{"formula": "C3Nb2Ta4", "sg": "P31m", "case": "neutral native tantalum interstitial, 27-atom cell, from the pure elements", "xc": "GGA-PBEsol", "energy of formation [eV]": 8.30}
{"formula": "ordered In0.25Ga0.75P0.75As0.25", "sg": "Cm", "case": "neutral phosphorus on the gallium site (site 1 of 4), 32-atom cell, from the pure elements", "xc": "r²SCAN", "energy of formation [eV]": 3.00}
{"formula": "HfO8SiSn2", "sg": "I-4m2", "case": "neutral silicon vacancy defect, 48-atom cell, from the pure elements", "xc": "r²SCAN", "energy of formation [eV]": 13.56}
{"formula": "CaO3Ti", "sg": "Imma", "case": "neutral titanium vacancy defect, 40-atom cell, from the pure elements", "xc": "r2SCAN+D3(BJ)-ATM", "energy of formation [eV]": 16.63}
{"formula": "NO5Sc5", "sg": "C2/m", "case": "neutral scandium vacancy defect (site 3 of 3), 33-atom cell, from the pure elements", "xc": "GGA-PBEsol", "energy of formation [eV]": 2.87}
{"formula": "N7Sc4Y3", "sg": "R-3m", "case": "neutral yttrium on the scandium site (site 1 of 2), 42-atom cell, from the pure elements", "xc": "GGA-PBEsol", "remark": "doubtful: it relaxed to a cell whose proportions differ from the given one's by over 8%", "energy of formation [eV]": 0.57}
{"formula": "Ca4PSn", "sg": "P4/mmm", "case": "neutral tin vacancy defect, 24-atom cell, from the pure elements", "xc": "r²SCAN", "energy of formation [eV]": 3.59}
{"formula": "IrO4Rb4", "sg": "C2/m", "case": "neutral native oxygen interstitial, 36-atom cell, from the pure elements", "xc": "GGA-PBEsol", "energy of formation [eV]": -0.65}